MgPt2Ga (space group I4/mmm) was studied in rMS-RPBEl, where its DOS near EF (about ±0.4 eV) equals 0.242 states/eV per atom. A neutral ruthenium antisite on the indium site (Ru_In) in BiIn2RuO8 (space group Cmmm) (24-atom cell) was studied in DFT-PBEsol (remark: doubtful), where its DOS near EF (about ±0.4 eV) equals 0.340 states/eV per atom, its spin polarization near the Fermi level equals 23.53 %, its cell spin magnetic moment equals 0.921 μ_B and its largest local spin magnetic moment μ_spin equals 0.920 μ_B. Within DFT-PBEsol, Ge substituting for In (next to 2 Ir) in BaIrIn4 (space group Pmma) (1 in 16) is found to have a DOS near EF (about ±0.4 eV) of 0.309 states/eV per atom. GaZn2Sc3 (space group P4/mmm) was studied in BEEF-vdW, where its DOS near EF (about ±0.4 eV) equals 0.755 states/eV per atom. A substitutional phosphorus impurity at the boron site (P_B) (10-fold site) in Mn5B3 (space group Fmmm) (1 in 12) was studied in DFT (r2SCAN), where its DOS near EF (about ±0.4 eV) equals 0.488 states/eV per atom, its spin polarization near the Fermi level equals 47.72 %, its cell spin magnetic moment equals 34.1 μ_B and its largest local spin magnetic moment μ_spin equals 2.101 μ_B. Within DFT (LDA), Ga4Rh2Mg (space group P42/mnm) is found to have a DOS near EF (about ±0.4 eV) of 0.400 states/eV per atom. Ga3Co13 (space group Amm2) was studied in DFT-PBEsol, where its DOS near EF (about ±0.4 eV) equals 1.170 states/eV per atom, its spin polarization near the Fermi level equals -53.91 % and its largest local spin magnetic moment μ_spin equals 1.686 μ_B. Within DFT-PBEsol, a substitutional gallium impurity at the gold site (Ga_Au) (5-fold site) in AlZn4Au3Sr2 (space group C222) (1 in 9) is found to have a DOS near EF (about ±0.4 eV) of 0.445 states/eV per atom.